{"formula": "disilicon tritelluride (Si₂Te₃)", "sg": "P3̄1m, No. 162", "xc": "r2SCAN+rVV10", "smallest silicon–silicon separation d_min [Å]": 2.29, "nearest-neighbour Si–Te distance [Å]": 2.51}